## α-cristobalite SiO$_2$(101) with a single-silanol density of 4.9 nm⁻², band of the O-H stretch of hydrogen-bonded OH bonded to In and Si (one mode per cell) at the reacting site after the step O-H* + InMe3 → O-InMe2* + CH4, 1.6 nm² supercell
r²SCAN+rVV10 results
remark: such values missed their lab check in r2SCAN+rVV10; the product may have lower forms; rough for a hydrogen-bonded group
anharmonic wavenumber (Morse estimate): 3375 cm-1

## β-Si3N4(0001) with 6.0 NH2 and 6.0 NH per nm², band of the N-H stretch of hydrogen-bonded NH2 bonded to Si (one mode per cell) at the reacting site after the step N-H* + Hf(NEtMe)4 → N-Hf(NEtMe)3* + HNEtMe, 1.5 nm² cell
r²SCAN+rVV10 results
remark: such values missed their lab check in r2SCAN+rVV10; the product may have lower forms; rough for a hydrogen-bonded group
anharmonic wavenumber (Morse estimate): 3205 cm-1